DFT results

Formula & Space group & System & Method & Result \\
\hline
Zn₂HgS₃ (110) surface & Cmc2₁ & 7.6 Å thin film & HSE06 & theoretical E_gap 2.8 eV \\
CdTi₂C & P6₃/mmc & neutral vacant Cd site, 32 atoms/cell & r2SCAN & mean outward NN displacement Δr around the defect 0.007 Å; displacement d_max of the most displaced host atom 0.036 Å \\